First-principles data

ScHf3N2 (P-3m1); revTPSS; mass per unit volume 10.90 g/cm³; D(EF) 0.81 per eV per atom
K2HgTe2 (Ibam); r²SCAN+rVV10; mass per unit volume 4.72 g/cm³; E_hull (compound itself excluded from the hull) -25 meV per atom; cohesive energy 2.40 eV atom⁻¹
Zr3MnFe8 (R3m); r2SCAN meta-GGA; mass per unit volume 7.48 g/cm³; E_hull (compound itself excluded from the hull) -20 meV per atom; cohesive energy 4.98 eV atom⁻¹; D(EF) 0.40 per eV per atom
CuBe2GaTe4 (I-42m); r2SCAN meta-GGA; mass per unit volume 5.51 g/cm³; E_hull (compound itself excluded from the hull) 18 meV per atom; cohesive energy 3.31 eV atom⁻¹
AgMg2GaTe4 (I-42m); r²SCAN+rVV10; mass per unit volume 4.81 g/cm³; E_hull (compound itself excluded from the hull) 15 meV per atom; cohesive energy 3.13 eV atom⁻¹
Fe3B2 (P4/mbm); r2SCAN meta-GGA; mass per unit volume 7.11 g/cm³; E_hull (compound itself excluded from the hull) -2 meV per atom; cohesive energy 5.53 eV atom⁻¹; D(EF) 0.43 per eV per atom
NaPtCu (Imma); r2SCAN meta-GGA; mass per unit volume 9.60 g/cm³; E_hull (compound itself excluded from the hull) -20 meV per atom; cohesive energy 3.81 eV atom⁻¹; D(EF) 0.37 per eV per atom
KPrTiO4 (P-421m); r2SCAN meta-GGA; mass per unit volume 4.94 g/cm³; E_hull (compound itself excluded from the hull) -31 meV per atom
SrCu3O4 (Cmmm); r2SCAN meta-GGA; mass per unit volume 5.35 g/cm³; E_hull (compound itself excluded from the hull) 27 meV per atom; cohesive energy 4.43 eV atom⁻¹
HfZr4N4 (I4/m); r2SCAN meta-GGA; mass per unit volume 8.30 g/cm³; E_hull (compound itself excluded from the hull) 29 meV per atom; cohesive energy 7.11 eV atom⁻¹; D(EF) 0.45 per eV per atom
V2Sb (Pmmn), no spin; r2SCAN meta-GGA; mass per unit volume 7.54 g/cm³; cohesive energy 4.09 eV atom⁻¹; D(EF) 0.624 per eV per atom
Ti2HgN (P63/mmc); DFT (PBEsol); mass per unit volume 9.31 g/cm³; E_hull (compound itself excluded from the hull) -56 meV per atom; D(EF) 0.50 per eV per atom
NaTlBaO3 (Cmcm); r2SCAN meta-GGA; mass per unit volume 7.24 g/cm³; E_hull (compound itself excluded from the hull) 148 meV per atom; cohesive energy 3.86 eV atom⁻¹
arsenic pentaselenide (As2Se5) (Fdd2); r2SCAN meta-GGA; mass per unit volume 3.88 g/cm³; E_hull (compound itself excluded from the hull) 30 meV per atom; cohesive energy 2.70 eV atom⁻¹; vs measured: As2Se5 (amorphous, glass): density = 4.53 g/cm³
Ba3Ga5 (P63/mmc); r2SCAN meta-GGA; mass per unit volume 5.70 g/cm³; E_hull (compound itself excluded from the hull) 40 meV per atom; cohesive energy 3.05 eV atom⁻¹; D(EF) 0.37 per eV per atom
Cu4TiSe4 (I-42m); r²SCAN+rVV10; mass per unit volume 5.88 g/cm³; E_hull (compound itself excluded from the hull) -8 meV per atom; cohesive energy 4.15 eV atom⁻¹
CaBe2P2 (P-3m1); r2SCAN meta-GGA; mass per unit volume 2.49 g/cm³; E_hull (compound itself excluded from the hull) -121 meV per atom; cohesive energy 4.16 eV atom⁻¹
Nb2Se (C2/m); r²SCAN+rVV10; mass per unit volume 7.90 g/cm³; E_hull (compound itself excluded from the hull) -22 meV per atom; cohesive energy 6.05 eV atom⁻¹; D(EF) 0.51 per eV per atom
SrZnGe2 (P21/m); r²SCAN+rVV10; mass per unit volume 5.73 g/cm³; E_hull (compound itself excluded from the hull) 23 meV per atom; cohesive energy 3.41 eV atom⁻¹; D(EF) 0.12 per eV per atom
Nb5Bi (C2/m); r2SCAN meta-GGA; mass per unit volume 9.81 g/cm³; E_hull (compound itself excluded from the hull) 88 meV per atom; cohesive energy 5.68 eV atom⁻¹; D(EF) 0.87 per eV per atom
Mg3TeSe2 (Cc); r²SCAN+rVV10; mass per unit volume 3.51 g/cm³; E_hull (compound itself excluded from the hull) 24 meV per atom; cohesive energy 3.52 eV atom⁻¹
Ba2Ni3 (P-3m1); rev-vdW-DF2; mass per unit volume 5.51 g/cm³; E_hull (compound itself excluded from the hull) -19 meV per atom; D(EF) 0.92 per eV per atom
rock-salt CrN (Fm-3m); r²SCAN+rVV10; mass per unit volume 6.21 g/cm³; E_hull (compound itself excluded from the hull) -326 meV per atom; cohesive energy 5.20 eV atom⁻¹; vs measured: density = 6.12 g/cm³ (fcc), cohesive energy = 5.15 eV per atom (rock-salt)
HfTi5N5 (C2/m); DFT-LDA; mass per unit volume 7.13 g/cm³; E_hull (compound itself excluded from the hull) 46 meV per atom; D(EF) 0.50 per eV per atom
BiTa2O6F (Imma); r²SCAN+rVV10; mass per unit volume 8.02 g/cm³; E_hull (compound itself excluded from the hull) 85 meV per atom; cohesive energy 6.41 eV atom⁻¹
Ca3Au4Ga4 (Immm); r2SCAN meta-GGA; mass per unit volume 8.69 g/cm³; E_hull (compound itself excluded from the hull) 1 meV per atom; cohesive energy 3.54 eV atom⁻¹; D(EF) 0.37 per eV per atom
Sr16Sc15GaO40 (Cm); r2SCAN meta-GGA; mass per unit volume 4.48 g/cm³; E_hull (compound itself excluded from the hull) 82 meV per atom; cohesive energy 6.21 eV atom⁻¹
CaCo2O4 (Pnma); r2SCAN meta-GGA; mass per unit volume 5.66 g/cm³; E_hull (compound itself excluded from the hull) 34 meV per atom; cohesive energy 5.18 eV atom⁻¹
HfCoSi (Pnma); r2SCAN meta-GGA; mass per unit volume 10.28 g/cm³; E_hull (compound itself excluded from the hull) -51 meV per atom; cohesive energy 6.08 eV atom⁻¹; D(EF) 0.40 per eV per atom
népouite (nickel silicate hydroxide) (P31m); r²SCAN+U+rVV10; mass per unit volume 3.63 g/cm³; E_hull (compound itself excluded from the hull) -8 meV per atom
Ca2CoMoO6 (P21/c); r²SCAN+U; mass per unit volume 4.76 g/cm³; E_hull (compound itself excluded from the hull) 4 meV per atom
CaCdHf2O6 (R3); r2SCAN meta-GGA; mass per unit volume 7.55 g/cm³; E_hull (compound itself excluded from the hull) 25 meV per atom; cohesive energy 6.50 eV atom⁻¹